According to LAK on r2SCAN geometries, an In atom (bonded to 6 O at 2.09 to 2.40 Å) in a-InGaZnO4 model prepared by cooling at 3 K/ps (defect-free, melt-quenched sample 3) (remark: such values missed their lab check, which had only other elements; a learned potential made the glass) has a ¹¹⁵In quadrupole coupling C_Q (eQV_zz/h) of 197 MHz.
At the HSE06 on r2SCAN geometries level, an In atom (bonded to 5 O at 2.06 to 2.28 Å) in amorphous In-Ga-Zn oxide (In:Ga:Zn = 2:2:1) (defect-free, quenched sample 3) (remark: such values missed their lab check, which had only other elements; a learned potential made the glass) shows a ¹¹⁵In quadrupole coupling C_Q (eQV_zz/h) of -191 MHz.
At the LAK on r2SCAN geometries level, an In atom (bonded to 6 O; 3.38 Å from the defect) at an O vacancy holding two H (charge +2; as one H on metal and a hydroxyl; the missing O was bonded to 1 In, 1 Ga and 2 Zn; nearest metals Ga at 1.8 Å, Zn at 2.1 Å, In at 2.5 Å, Zn at 2.9 Å and Zn at 3.5 Å) in amorphous oxide with a metal composition of In:Ga:Zn = 4:2:3 (remark: such values missed their lab check, which had only other elements; a learned potential made the glass) shows a ¹¹⁵In quadrupole coupling C_Q (eQV_zz/h) of -134 MHz.
According to LAK on r2SCAN geometries, an In atom (bonded to 6 O; 2.59 Å from the defect) at interstitial H (charge +1; as a hydroxyl; nearest metals In at 2.3 Å, Zn at 2.5 Å, In at 2.6 Å, In at 2.6 Å and In at 2.9 Å) in amorphous In-Zn mixed oxide with a molar In-to-Zn ratio of 1:1 (remark: such values missed their lab check, which had only other elements; a learned potential made the glass) has a ¹¹⁵In quadrupole coupling C_Q (eQV_zz/h) of -192 MHz.
At the HSE06 on r2SCAN geometries level, an In atom (bonded to 6 O; 3.68 Å from the defect) at interstitial H (charge -1; as H on metal; nearest metals Ga at 1.7 Å, Ga at 2.2 Å, In at 2.3 Å, In at 2.9 Å and Ga at 3.1 Å) in amorphous In-Ga mixed oxide with a molar In-to-Ga ratio of 1:1 (remark: such values missed their lab check, which had only other elements; a learned potential made the glass; usually not the lowest form at this charge; includes a lasting rearrangement of the glass) shows a ¹¹⁵In quadrupole coupling C_Q (eQV_zz/h) of -240 MHz.
According to LAK on r2SCAN geometries, an In atom (bonded to 4 O; to 5 O without the defect; 2.54 Å from the defect) at an O vacancy (charge +2; the missing O was bonded to 4 In; nearest metals In at 2.1 Å, In at 2.4 Å, In at 2.6 Å, In at 2.6 Å and Zn at 3.4 Å) in amorphous oxide with a metal composition of In:Ga:Zn = 10:1:1 (remark: such values missed their lab check, which had only other elements; a learned potential made the glass) has a ¹¹⁵In quadrupole coupling C_Q (eQV_zz/h) of -275 MHz.
According to HSE06 on r2SCAN geometries, an In atom (bonded to 5 O; 3.33 Å from the defect) at interstitial H (charge -1; as H on metal; nearest metals In at 1.8 Å, Zn at 1.9 Å, Ga at 2.7 Å, In at 2.9 Å and In at 3.3 Å) in amorphous oxide with a metal composition of In:Ga:Zn = 3:1:1 (remark: such values missed their lab check, which had only other elements; a learned potential made the glass; usually not the lowest form at this charge) has a ¹¹⁵In quadrupole coupling C_Q (eQV_zz/h) of -113 MHz.
According to HSE06 on r2SCAN geometries, an In atom (with a share of the trapped electrons; neighbours O at 2.15, 2.18 and 2.36 Å; H at 1.99 Å; nearest metal Zn at 2.87 Å; 1.85 Å from the defect) at an O vacancy holding one H (charge -1; as H on metal; the missing O was bonded to 3 In and 1 Zn; nearest metals In at 1.8 Å, In at 2.0 Å, Zn at 2.1 Å, In at 3.2 Å and In at 3.4 Å) in amorphous In-Zn oxide (In:Zn = 2:1) (remark: such values missed their lab check, which had only other elements; a learned potential made the glass; it may ionize in a larger cell; metals trap two of the electrons, and in HSE06 such forms are almost never as stable as charge +1; includes a lasting rearrangement of the glass; the sign means little, as η is near 1) has a ¹¹⁵In quadrupole coupling C_Q (eQV_zz/h) of -188 MHz and a quadrupolar asymmetry parameter ηQ of 0.92.
At the r2SCAN level, an In atom (bonded to 6 O at 2.07 to 2.44 Å) in amorphous oxide with a metal composition of In:Ga:Zn = 2:1:2 (defect-free, melt-quenched sample 1) (remark: such values missed their lab check, which had only other elements; a learned potential made the glass) shows a ¹¹⁵In quadrupole coupling C_Q (eQV_zz/h) of -235 MHz and a quadrupolar asymmetry parameter ηQ of 0.48.
At the HSE06 on r2SCAN geometries level, an In atom (bonded to 6 O; to 7 O without the defect; 3.25 Å from the defect) at an O vacancy holding one H (charge -1; as H on metal; the missing O was bonded to 2 In and 1 Ga; nearest metals In at 2.0 Å, In at 2.0 Å, In at 3.4 Å, In at 3.4 Å and In at 3.5 Å) in amorphous In-Ga oxide (In:Ga = 3:1) (remark: such values missed their lab check, which had only other elements; a learned potential made the glass; metals trap two of the electrons, and in HSE06 such forms are almost never as stable as charge +1) shows a ¹¹⁵In quadrupole coupling C_Q (eQV_zz/h) of 166 MHz.
At the LAK on r2SCAN geometries level, an In atom (bonded to 6 O at 2.05 to 2.36 Å) in amorphous In-Ga mixed oxide with a molar In-to-Ga ratio of 1:5 (defect-free, melt-quenched sample 1) (remark: such values missed their lab check, which had only other elements; a learned potential made the glass) shows a ¹¹⁵In quadrupole coupling C_Q (eQV_zz/h) of 285 MHz.
At the LAK on r2SCAN geometries level, an In atom (bonded to 6 O at 2.09 to 2.37 Å) in amorphous oxide with a metal composition of In:Ga:Zn = 2:3:1 (defect-free, melt-quenched sample 2) (remark: such values missed their lab check, which had only other elements; a learned potential made the glass) shows a ¹¹⁵In quadrupole coupling C_Q (eQV_zz/h) of 298 MHz.